First-principles data

HfS4Sn (I-4, No. 82)
functional: PET-OMat-S (machine-learned potential)
volume: 31.3 Å³ per atom

CdPbSe2 (P-4m2, No. 115)
functional: HSE06
volume: 34.1 Å³ per atom